Calculated properties

Task: estimate the DFT (PBEsol) result for ZrWAlC (P3m1, No. 156) (ordered, space group P3m1, 33% unlike pairs).
Answer: ΔHf -0.41 eV/atom

Task: estimate the DFT-LDA result for Ga₃Al₂N₂As₃ (R3m, No. 160).
Answer: ΔHf -0.44 eV/atom

Task: estimate the r2SCAN meta-GGA result for BaAl₂B₂O₇ (R32, No. 155).
Answer: ΔHf -3.11 eV/atom

Q: What does DFT (PBE) give for Nb2O5 (P2/m) (remark: doubtful: it includes the strain energy of another functional's geometry)?
A: The ΔHf is -2.65 eV/atom.
Measurements on it find a formation enthalpy of -1899.5 kJ/mol (α, 298 K).